Calculated properties

1. Mn$_{3}$N (P6$_{3}$22): HLE17 density of states within about 0.2 eV of the Fermi level 0.665 states/eV per atom, spin polarisation near the Fermi level -61.47 %, largest spin moment on one atom 3.449 μB